{"formula": "theta-aluminium oxide", "case": "Al vacancy defect, charge -2, spin 1/2, on the Al site with 4 O at a mean 1.77 Å, about Cs symmetry, nucleus: Al with 4 O at 1.73 to 1.77 Å, 3.18 Å from the atom with the most spin", "xc": "DD-PBE0 on HSE06 geometries", "quadrupole coupling eQVzz/h of ²⁷Al [MHz]": -5.67, "net spin on the atom (in its Voronoi cell) [electrons]": -0.001}